First-principles data

amorphous Si40Al36La24 oxide was studied in r2SCAN+rVV10 (remark: a learned potential made the glass; this method failed its lab check; its conductivities tend to be low), where its harmonic Allen-Feldman heat conductivity at 300 K equals 0.781 W m⁻¹ K⁻¹ and its thermal diffusivity D at T = 300 K equals 0.379 mm²/s.